First-principles data

Compound; Symmetry; Case; Functional; Remark; Electron work function [eV]
rhombohedral BaCaIrGa (112̄0); R3m, rhombohedral; 4.3-Å-thick slab; r²SCAN+D3(BJ)-ATM+SOC; -; 2.51
orthorhombic ScPdP (001); Pnma, orthorhombic; 14.9-Å-thick slab; LDA; -; 2.96
NiB4; R-3m; (11-20) surface, 10.1 Å film; r2SCAN; -; 5.21
tetragonal RhPd₅ (101); P4/mmm, tetragonal; 8.0-Å-thick slab; r2SCAN; -; 4.83
orthorhombic Hf₂IrSi₂ (100); Immm, orthorhombic; 7.5-Å-thick slab; HSE12+SOC; -; 4.37
hexagonal Ti₄C₂GeSn (112̄0); P6̄m2, hexagonal; 4.7-Å-thick slab; r²SCAN+rVV10; -; 3.43
monoclinic PtSe₄; P2₁/c, monoclinic; 2D form, 2L; r²SCAN+D3(BJ)+SOC; -; 5.02
Cu₂SnCl₆; -; neutral V_Cu defect in a sheet, calculated in a cell of 36 atoms; vdW-DF2; doubtful; 6.53
tetragonal Co₅InAl₄ (101); P4/mmm, tetragonal; 11.1-Å-thick slab; r2SCAN; -; 3.88
rhombohedral ScIr₂Ga₄ (0001); R3̄m, rhombohedral; 20.7-Å-thick slab; r²SCAN+D3(BJ)+SOC; -; 4.24
La4Zn2In; R-3m; (10-11) surface, 8.9 Å film; WC; -; 2.09
trigonal Zr₆CN₂ (101̄0); P3̄1m, trigonal; 14.7-Å-thick slab; r²SCAN+SOC; -; 3.05
rhombohedral Ti₂GaN (112̄0); R3m, rhombohedral; 7.4-Å-thick slab; BEEF-vdW; -; 3.54
tetragonal GaSn₂Bi (110); I4̄2d, tetragonal; 9.1-Å-thick slab; PBEsol; -; 4.16
tetragonal Ti₅Zn₂Al (100); I4/mmm, tetragonal; 5.9-Å-thick slab; HSE06; -; 3.81
hexagonal Mg₂NiSi (101̄0); P6₃/mmc, hexagonal; 7.1-Å-thick slab; HSE12s; doubtful; 3.54
TaW2Mo; Fm-3m; (110) surface, 6.7 Å film; HSE03+SOC; -; 4.80
tetragonal BaZn₃Ga (100); I4mm, tetragonal; 4.5-Å-thick slab; PBEsol; -; 3.15
trigonal YGa₃Al₂ (101̄0); P3̄m1, trigonal; 11.7-Å-thick slab; HSE06; -; 4.18
tetragonal BaY₂O₂ (101); I4/mmm, tetragonal; 7.7-Å-thick slab; r²SCAN+rVV10; -; 2.58
Hf2Zr2VSe10; C2/m; sheet, 1 layer; optB88-vdW; -; 5.76
cubic Nb₃V (110); Fm3̄m, cubic; 9.1-Å-thick slab; LDA; -; 4.77
monoclinic Ag₅Cu₂ (100); C2/m, monoclinic; 9.5-Å-thick slab; LDA; -; 4.52
tetragonal Ni₅Cu (101); P4/mmm, tetragonal; 4.8-Å-thick slab; r2SCAN; -; 4.56